Calculated properties

HSE run on ordered Ta₀.₅Nb₀.₅W(110) slab (Fm3̄m), 4.5 Å film finished: mean density of states in a window of roughly ±0.2 eV centred on EF = 0.937 states/eV per atom
r²SCAN run on NiAl₂ intermetallic (I4/mmm), (100)-oriented surface, 10.0 Å film finished: mean density of states in a window of roughly ±0.2 eV centred on EF = 0.524 states/eV per atom
HSE run on Au₅Ag₄Al intermetallic (P4/mmm), (110)-oriented surface, 6.2 Å film finished: mean density of states in a window of roughly ±0.2 eV centred on EF = 0.266 states/eV per atom
rVV10 run on MnGeS₄ (C2/m), free-standing 2D crystal, 2 layers finished: mean density of states in a window of roughly ±0.2 eV centred on EF = 0.312 states/eV per atom, spin polarization around the Fermi energy = 21.85 %, largest local magnetic moment (spin contribution) = 2.718 μ_B
r2SCAN+D3(BJ)-ATM+SOC run on Sc₃Ir₂In₃ intermetallic (P6̄2m), (101̄0)-oriented surface, 12.8 Å film (remark: doubtful) finished: mean density of states in a window of roughly ±0.2 eV centred on EF = 0.600 states/eV per atom
r²SCAN run on La₆AgIn₅ intermetallic, (010) surface slab, about 8 Å thick ({110} on the underlying cubic axes) finished: mean density of states in a window of roughly ±0.2 eV centred on EF = 0.992 states/eV per atom
GGA-PBEsol run on Na₃SmBr₆ (sodium samarium bromide) (R3̄), (112̄0)-oriented surface, 7.4 Å film finished: mean density of states in a window of roughly ±0.2 eV centred on EF = 0.846 states/eV per atom, spin polarization around the Fermi energy = 99.34 %, largest local magnetic moment (spin contribution) = 5.222 μ_B
LDA run on CaLa₂Te₃ (calcium lanthanum telluride) (P3̄m1), (101̄0)-oriented surface, 3.9 Å film finished: mean density of states in a window of roughly ±0.2 eV centred on EF = 1.159 states/eV per atom
r²SCAN run on Fe₄Al₃ intermetallic, (001) surface slab, about 10 Å thick ({100} on the underlying cubic axes) finished: mean density of states in a window of roughly ±0.2 eV centred on EF = 0.311 states/eV per atom, spin polarization around the Fermi energy = 9.14 %, largest local magnetic moment (spin contribution) = 2.548 μ_B
HSE run on Mg5In4Al (P4/mmm) finished: mean density of states in a window of roughly ±0.2 eV centred on EF = 0.329 states/eV per atom
r²SCAN run on Mg₂AuAg intermetallic (Fm3̄m), (110)-oriented surface, 13.8 Å film finished: mean density of states in a window of roughly ±0.2 eV centred on EF = 0.322 states/eV per atom
HSE run on PtZn₃ intermetallic (I4/mmm) finished: mean density of states in a window of roughly ±0.2 eV centred on EF = 0.237 states/eV per atom
r2SCAN+D3(BJ) run on Ti2STe3 (Pm), sheet, 2 layers finished: mean density of states in a window of roughly ±0.2 eV centred on EF = 0.332 states/eV per atom
HSE run on MgPtAgGa intermetallic (F4̄3m), (110)-oriented surface, 6.7 Å film (remark: doubtful) finished: mean density of states in a window of roughly ±0.2 eV centred on EF = 0.288 states/eV per atom
mBEEF run on ScPd intermetallic, (110) surface slab, about 9 Å thick, with Y for the outermost Sc finished: mean density of states in a window of roughly ±0.2 eV centred on EF = 0.776 states/eV per atom
LDA run on MgYAl₄ intermetallic (Immm), (100)-oriented surface, 6.7 Å film (remark: doubtful) finished: mean density of states in a window of roughly ±0.2 eV centred on EF = 0.492 states/eV per atom